Simulation summary

Formula	Symmetry	System	Theory	Remark	Result
aluminum nitride	-	zinc-hydrogen pair (Zn_{Al}–H_{i}), charge +1, spin 1/2, about Cs symmetry, nucleus: N with 3 Al at 1.90 to 1.94 Å and 1 Zn at 2.04 Å, with the most spin	HSE06	-	isotropic part of the nitrogen-14 hyperfine tensor 12.9 MHz; ¹⁴N anisotropic hyperfine constant b (A∥ = a + 2b) 23.9 MHz; ¹⁴N quadrupole coupling constant e²qQ/h 4.77 MHz; EFG asymmetry parameter η 0.10; site spin magnetisation (Voronoi-cell integration) 0.495 electrons; local s-channel spin population (PAW-sphere projection) 0.011 electrons
hexagonal palladium silicide	P-62m	Fe2P-type, uniaxial tension along [10-10], other stress components relaxed	r2SCAN	-	Young's modulus E in the linear elastic regime 101 GPa
OH-terminated amorphous SiO2 (4.1 OH nm⁻²)	-	band of the bend of OH bonded to Si (mixed with the Si-O stretch of OH bonded to Si; the 2nd highest in wavenumber of 3 such; 2 modes per cell), supercell cross-section 1.5 nm²	PBEsol	not checked against measurements; one small patch, and a learned potential made the glass; rough, from few k-points	integrated IR absorption intensity per cell, summed over both in-plane polarisations 380 km/mol
bare In0.5Ga0.5As(110)	-	etch step *In + *AsH2 + HF(g) → *In-F + AsH3(g) (HF turning AsH2 into AsH3, with its F going to In; once the site has reacted with 2 HF), 1.46 nm² cell	HSE06-D3(BJ)//r²SCAN+rVV10	not checked against measurements; a higher saddle may lie on the way; the alloy is an ordered stand-in; the barrier may be largely the molecule's release from another site; the saddle covers only a later part of the step	ΔE‡ relative to the adsorbed reactants 0.44 eV; transition-state energy relative to the separated reactants -0.04 eV; largest forward energy span between any two states of the reaction profile, including desorption 1.13 eV